Computed values

V2MoRu3 [P4/mmm]
functional: GGA-PBEsol
volume: 13.6 Å³ per atom

cubic plutonium antimonide (PuSb) [Fm-3m], W-on-Pu substitution, 25% W doping
functional: GGA-PBEsol
lattice constant a: 5.957 Å
mean distance from the doped site to its 6 nearest neighbours: 2.978 Å
change in volume per atom: -9.386 %